First-principles data

| compound | space group | theory | result |
|---|---|---|---|
| OsY6I10 | P-1 | HSE06 | calculated min. direct gap 0.75 eV; bandgap calculated with spin–orbit coupling (SOC) 0.66 eV; calculated min. direct gap (incl. SOC) 0.73 eV |
| C32H30N6O6V2 | P-1 | r2SCAN+rVV10 | calculated min. direct gap 2.15 eV |
| RhKRb2F6 | I4/m | r2SCAN | calculated min. direct gap 2.80 eV |
| SnBeAg2Se4 | I-4 | HSE06 | calculated min. direct gap 1.43 eV; bandgap calculated with spin–orbit coupling (SOC) 1.37 eV; calculated min. direct gap (incl. SOC) 1.37 eV |